Q: What does RPBE give for the rutile vanadium dioxide (100) surface (film 11.3 angstroms in thickness)?
A: The electronic DOS in a window of about ±0.2 eV centered on the Fermi energy is 0.421 states/eV per atom, the spin polarisation in the vicinity of the Fermi level is 99.13 % and the maximum spin magnetic moment on a single atom is 1.288 Bohr magnetons.

Task: estimate the optB88-vdW result for the Mo₂W₃ (010) surface (Fmmm) (film 4.5 angstroms in thickness).
Answer: electronic DOS in a window of about ±0.2 eV centered on the Fermi energy 0.911 states/eV per atom

Task: estimate the PW91 result for C11b NbSi2 (I4/mmm).
Answer: electronic DOS in a window of about ±0.2 eV centered on the Fermi energy 0.324 states/eV per atom and Fermi-surface average of vF 6.569 10⁵ m/s

Task: estimate the DFT-PBEsol result for the (100) surface of WPtNi (Imm2) (4.1 Å film).
Answer: electronic DOS in a window of about ±0.2 eV centered on the Fermi energy 1.073 states/eV per atom

Task: estimate the DFT (LDA) result for an ultrathin sheet of 2H-tantalum disulfide (1-layer-thick film).
Answer: electronic DOS in a window of about ±0.2 eV centered on the Fermi energy 0.753 states/eV per atom

Q: What does DFT-PBE give for the Hf₅C₂N₃ (100) surface (R3̄m) (film 11.2 angstroms in thickness)?
A: The electronic DOS in a window of about ±0.2 eV centered on the Fermi energy is 0.316 states/eV per atom.

Q: What does DFT (LDA) give for the AlCu₃ (001) surface (Pmmn) (film 9.1 angstroms in thickness)?
A: The electronic DOS in a window of about ±0.2 eV centered on the Fermi energy is 0.315 states/eV per atom.

Q: What does DFT-PBEsol give for PtCo (P2/m)?
A: The electronic DOS in a window of about ±0.2 eV centered on the Fermi energy is 1.064 states/eV per atom, the spin polarisation in the vicinity of the Fermi level is -57.09 % and the maximum spin magnetic moment on a single atom is 1.830 Bohr magnetons.
Measurements on PtCo (CuAuI type, P4/mmm) find an ordered moment of 1.6 μB (for Co, atomically ordered).

Q: What does DFT-PBE give for Ti₂HfN₃ (Immm)?
A: The electronic DOS in a window of about ±0.2 eV centered on the Fermi energy is 0.424 states/eV per atom.

Task: estimate the DFT-PBEsol result for a slab model of the (001) surface of gold dioxide (AuO₂) (around 7 Å in thickness).
Answer: electronic DOS in a window of about ±0.2 eV centered on the Fermi energy 1.079 states/eV per atom

Q: What does RPBE give for the alpha-chromium (110) surface (film 16.1 angstroms in thickness) (remark: doubtful)?
A: The electronic DOS in a window of about ±0.2 eV centered on the Fermi energy is 0.854 states/eV per atom.

Q: What does PW91 give for the (100) surface of KCoMnAs2 (I-4m2) (7.6 Å film)?
A: The electronic DOS in a window of about ±0.2 eV centered on the Fermi energy is 0.377 states/eV per atom, the spin polarisation in the vicinity of the Fermi level is 9.22 % and the maximum spin magnetic moment on a single atom is 3.415 Bohr magnetons.

Task: estimate the DFT-PBE result for a slab model of the (110) surface of Ag₂Sr (about 8 Å thick, with zinc in place of the outermost silver) (remark: doubtful).
Answer: electronic DOS in a window of about ±0.2 eV centered on the Fermi energy 0.502 states/eV per atom

Q: What does DFT (r2SCAN) give for W₂Ta (P3̄m1)?
A: The electronic DOS in a window of about ±0.2 eV centered on the Fermi energy is 0.440 states/eV per atom.

Task: estimate the DFT (LDA) result for the Heusler SnTiRu₂ (110) surface (Fm3̄m) (film 4.4 angstroms in thickness) (remark: doubtful).
Answer: electronic DOS in a window of about ±0.2 eV centered on the Fermi energy 0.901 states/eV per atom

Q: What does RPBE give for the Mg₂Li₃ (010) surface (C2/m) (film 9.6 angstroms in thickness)?
A: The electronic DOS in a window of about ±0.2 eV centered on the Fermi energy is 0.452 states/eV per atom.